compound & symmetry & system & method & remark & result \\
\hline
Ti$_2$Nb$_3$Ru & P6$_3$/mmc, No. 194 & - & DFT (r2SCAN) & - & (1/ρ)(dρ/dT) at room temperature 0.37 % per K; resistivity ρ at T = 77 K 6.9 μΩ-cm; 300 K resistivity of a 8 nm line along the most conductive of the three axes 53 μΩ-cm; current-weighted electron mean free path at room temperature 4.4 nm; Drude scattering time τ at room temperature 11 fs; κ$_{el}$ at room temperature from the Wiedemann–Franz relation 16 W/mK \\
BaCaPtO$_3$ & C2/m, No. 12 & - & DFT (r2SCAN) & - & ε$_s$ 16.8 \\
Ca$_4$SiP$_4$ & P4$_2$/nmc, No. 137 & - & DFT (r2SCAN) & - & upper limit of the phonon spectrum 474 cm^-1; highest LO phonon frequency at Γ 474 cm^-1; mean vibrational frequency 219 cm^-1; T$_D$ derived from the average phonon frequency 420 K; largest gap in the vibrational density of states (VDOS) 64 cm^-1; ZPVE 40.7 meV atom⁻¹ \\
Ag$_2$InAlSe$_4$ & I$\bar{4}$, No. 82 & holes & r²SCAN+SOC & The undoped crystal's own electrons and holes change the coefficient by 10 μV/K or more up to 10¹⁸ per cm³ at 900 K, and the second set's often at heavier doping and lower temperature too. Those values hang on the gap, and on giving electrons and holes the same relaxation time. r2SCAN usually makes a gap too narrow. HSE06 gives these bands a gap of 1.57 eV & Seebeck coefficient at 900 K and a carrier concentration of 1e+18 cm⁻³ 672 μV K⁻¹; Seebeck coefficient at 900 K and a carrier concentration of 1e+19 cm⁻³ 557 μV K⁻¹; Seebeck coefficient at 900 K and a carrier concentration of 1e+20 cm⁻³ 362 μV K⁻¹; Seebeck coefficient at 900 K and a carrier concentration of 1e+21 cm⁻³ 179 μV K⁻¹ \\